* scheelite-type calcium molybdate, As at the O position (AsO), substitution level 1/16: r2SCAN meta-GGA net spin moment of the cell 1 μB, largest spin moment on one atom 0.358 μB
* Mg3ZnO4 [C2/c], neutral Mg vacancy (site 1 of 2), 32-atom cell: r2SCAN+D4 net spin moment of the cell 1.998 μB, largest spin moment on one atom 0.226 μB
* beta-aluminum titanate [Cmcm, no. 63], Ni at the Al position (NiAl), substitution level 1/12: r2SCAN meta-GGA net spin moment of the cell 3 μB, largest spin moment on one atom 2.005 μB
* Tl2ReCl6 (thallium rhenium chloride) [Fm-3m, no. 225], Cd at the Tl position (CdTl), substitution level 1/8: DFT (PBEsol) (remark: not the ground state) net spin moment of the cell 11 μB, largest spin moment on one atom 1.800 μB
* Ca4IrO6 (calcium iridium oxide) [R-3c, no. 167], Ag at the Ir position (AgIr), substitution level 1/4: DFT (PBEsol) (remark: doubtful: the cell isn't fully relaxed) net spin moment of the cell 2 μB, largest spin moment on one atom 0.612 μB
* HfFe2Ge (hafnium iron germanide) [Fm-3m, no. 225], neutral Ge vacancy (VGe), periodic cell with 32 atoms: r2SCAN+rVV10 (remark: doubtful: the moment doesn't fit the electron count, so bands are partly filled on this k-mesh) net spin moment of the cell 26.8 μB, largest spin moment on one atom 2.579 μB
* antifluorite lithium oxide, Re at the Li position (ReLi), Re doping level: 2.5%: PBEsol+SOC (remark: doubtful: the moment doesn't fit the electron count, so bands are partly filled on this k-mesh) net spin moment of the cell 1.615 μB, largest spin moment on one atom 1.229 μB, largest orbital moment on one atom, in size 0.059 μB
* rock-salt SnSe [Fm-3m], Ta substituting for Sn, 1 in 16: DFT (PBEsol) (remark: doubtful: the moment doesn't fit the electron count, so bands are partly filled on this k-mesh) net spin moment of the cell 1.148 μB, largest spin moment on one atom 0.669 μB
* Ni (nickel) [Fm-3m, no. 225], substitutional Cr impurity (CrNi), substitution level 1/27: r2SCAN+rVV10 (remark: doubtful) net spin moment of the cell 20.74 μB
* monoclinic barium orthotitanate, Lu at the Ba position (LuBa) (8-fold site), substitution level 1/8: r2SCAN meta-GGA net spin moment of the cell 1 μB, largest spin moment on one atom 0.322 μB
* Ta2W2O11 (tantalum tungsten oxide) [R-3m, no. 166], Hf at the Ta position (HfTa), substitution level 1/4: r2SCAN+rVV10 net spin moment of the cell 1 μB, largest spin moment on one atom 0.267 μB
* La2HfZrO7 [Imma], neutral La vacancy (site 2 of 2), 44-atom cell: r2SCAN+D3(BJ)-ATM net spin moment of the cell 2.951 μB, largest spin moment on one atom 0.369 μB
* CdAl2SnO6 [R3], neutral Sn vacancy, 40-atom cell: r2SCAN meta-GGA net spin moment of the cell 4 μB, largest spin moment on one atom 0.644 μB
* Cs2PtF4Cl2 [I4/mmm], Ba substituting for Cs, 1 in 8: TASK net spin moment of the cell 0.992 μB, largest spin moment on one atom 0.148 μB
* alpha-nickel molybdate, Ir at the Mo position (IrMo) (site 2 of 2), substitution level 1/4: WC (remark: doubtful: the moment doesn't fit the electron count, so bands are partly filled on this k-mesh) net spin moment of the cell 7.667 μB, largest spin moment on one atom 1.496 μB
* Mg2CdSe3 [Cc], As substituting for Se (site 3 of 3), 16.7% As: AK13 (remark: doubtful) net spin moment of the cell 1 μB, largest spin moment on one atom 0.338 μB